DFT results

Formula, Case, Theory, Remark, Vacuum level at the polarization's positive face minus that at its negative face [eV]
"slab model of the orthorhombic Pca21 ZrO2 (011) surface (free-standing, 6 cation layers)", "bare slab, polar direction along c", LDA on r²SCAN+rVV10 geometries, not checked against measurements; it may have no barrier to the lower form; only metastable, -0.96